Calculated properties

HSE06 run on Mg2CdZnO4 (space group I-42m), temperature: 300 finished: lattice thermal conductivity in its best direction at 300 K by the Boltzmann equation in HSE06 = 28.02 W/(m K), mean lattice thermal conductivity with one isotope of each element at 300 K by the Boltzmann equation in HSE06 = 25.66 W/(m K), share of the heat-carrying phonons' scattering that is by four-phonon collisions at 300 K by the Boltzmann equation in HSE06 = 5.7 %, free path beyond which half of the heat is carried at 300 K by the Boltzmann equation in HSE06 = 87.4 nm, lattice thermal conductivity along a at 300 K by the Boltzmann equation in HSE06 = 28.02 W/(m K), lattice thermal conductivity along b at 300 K by the Boltzmann equation in HSE06 = 28.02 W/(m K)
HSE06 run on CaY2Te4 (space group C2/m, no. 12), temperature: 300 finished: lattice thermal conductivity in its best direction at 300 K by the Boltzmann equation in HSE06 = 3.81 W/(m K), mean lattice thermal conductivity with one isotope of each element at 300 K by the Boltzmann equation in HSE06 = 2.70 W/(m K), share of the heat-carrying phonons' scattering that is by four-phonon collisions at 300 K by the Boltzmann equation in HSE06 = 6.9 %, free path beyond which half of the heat is carried at 300 K by the Boltzmann equation in HSE06 = 26.8 nm, lattice thermal conductivity along a at 300 K by the Boltzmann equation in HSE06 = 1.65 W/(m K), lattice thermal conductivity along b at 300 K by the Boltzmann equation in HSE06 = 3.81 W/(m K)
HSE06 run on BaY2O4 (space group Pnma, no. 62), temperature: 300 finished: lattice thermal conductivity in its best direction at 300 K by the Boltzmann equation in HSE06 = 8.13 W/(m K), mean lattice thermal conductivity with one isotope of each element at 300 K by the Boltzmann equation in HSE06 = 4.99 W/(m K), share of the heat-carrying phonons' scattering that is by four-phonon collisions at 300 K by the Boltzmann equation in HSE06 = 5.5 %, free path beyond which half of the heat is carried at 300 K by the Boltzmann equation in HSE06 = 26.5 nm, lattice thermal conductivity along a at 300 K by the Boltzmann equation in HSE06 = 3.69 W/(m K), lattice thermal conductivity along b at 300 K by the Boltzmann equation in HSE06 = 8.13 W/(m K) [measured: thermal conductivity 3.1 W/(m K) (orthorhombic, 298 K)]
HSE06 run on chalcopyrite AgAlTe2 finished: lattice thermal conductivity in its best direction at 300 K by the Boltzmann equation in HSE06 = 2.04 W/(m K)